Computed values

[DFT (PBEsol)] Co2TaSn (Fm-3m): weighted surface energy of the Wulff shape = 1.70 J m⁻², flatness of the equilibrium crystal shape = 1, elongation of the equilibrium crystal shape = 1, energy of formation for a particle 5 nanometres in size = 0.034 eV atom⁻¹
[our DFT code (PBEsol)] Ge: the Ge(001) surface with 3 O and 1 P added, structure 2cc966: energy relative to the starting structure = -4.88 eV
[r²SCAN+rVV10] rhombohedral Pd2Pt7Te8 (R3m, No. 160): D_calc = 11.34 g/cm3, E_coh = 4.57 eV atom⁻¹, density of states at the Fermi level = 0.466 per eV per atom
[DFT (r2SCAN)] FeCoAs2 (P21/m): cell volume per atom = 13.5 A^3/atom
[hybrid DFT (HSE06)] triclinic Tl3GaS3 (P-1, No. 2): calculated bandgap = 1.89 eV
[r²SCAN+rVV10] tetragonal BaWS4 (I-4, No. 82): net spin moment = 0.00 Bohr magnetons per atom
[VASP (PBE)] C-doped Si(001) with +4% applied strain in I ambient (Δμ_I = −0.48 eV): E_surf = 0.727 J m⁻², clearing chemical potential = -1.04 eV, average surface stress = -0.521 N/m, distance in μ from phase coexistence = 0.40 eV, segregation energy E_seg = -0.269 eV
[vdW-DF3-opt2] trigonal Cs2F (P-3m1, No. 164): formation energy per atom = -1.79 eV atom⁻¹
[r²SCAN+rVV10] tetragonal YPaO4 (I4_1/amd, No. 141), (112)-oriented surface: specific surface energy = 1.16 J m⁻²
[VASP (PBEsol with hybrid band edges)] WS2–MoS2 alloy (20% MoS2) doped with Ta to 10^16.8 cm⁻³, grown at 1100 °C, anion share 0.6 and a hydrogen partial pressure of 10^−4 bar, with a post-growth anneal at 675 °C (remark: hydrogen from H2 or its compound with the anion, whichever gives it the lower chemical potential; in holes, at the solubility limit): log10 of the doping limit per cubic centimeter = 20.58
[r²SCAN+rVV10] Rb2LiYCl6 (I4/m): cell volume per atom = 26.9 A^3/atom
[our DFT code (PBE)] Al Σ5(210) with H and Y: E_GB = -0.335 J m⁻², energy change on solute segregation = -0.972 eV per solute, grain boundary expansion = 1.11 Å
[DFT (r2SCAN)] cubic LiScRuGe (F-43m, No. 216), (110)-oriented surface: work function = 2.90 eV
[vdW-DF3-opt2] monoclinic TlBiCl6 (C2/m, No. 12): calculated E_g (direct) = 1.37 eV
[DFT (PBE)] C15 ThIr2: D_calc = 17.87 g/cm3, energy relative to competing phases = -28 meV atom⁻¹, E_coh = 7.79 eV atom⁻¹, density of states at the Fermi level = 1.12 per eV per atom
[QSGW with the vertex] B1 KI: vertex-corrected QSGW band gap = 6.79 eV, minimum vertical gap E_g,dir at the vertex-corrected QSGW level = 6.79 eV; vs experiment: band gap = 6.3 eV (direct), band gap = 6.0 eV (rocksalt)